Computed values

According to HSE06 at r2SCAN's lattice, a B substitutional on C next to a F interstitial defect in 4H-SiC (4H polytype, charge state +2, point group Cs) has a bond length B-F (at the defect) of 1.389 Å.